First-principles data

We ran transition-state theory on rev-vdW-DF2//r2SCAN+rVV10 on the reaction O-H* + Ru(EtCp)2 → O-Ru(EtCp)* + EtCpH (Ru(EtCp)2 = bis(ethylcyclopentadienyl)ruthenium) at a full inhibitor layer of (dimethylamino)trimethylsilane (bound by SiMe3(NMe2) + H* → SiC3H9* + C2H7N; 3.1 per nm²) on hydroxylated monoclinic HfO2(-111) surface with 2.3 terminal and 2.3 bridging OH groups per nm² (in-plane cell area 1.31 nm², pressure of the gas 10 Pa) (remark: not checked against measurements; crowded by its periodic images; from a constrained structure, not a true saddle; with estimated vibrations) and found that its log10 of the rate constant of the reaction from the adsorbed state in s⁻¹ (250 °C) is -46.6.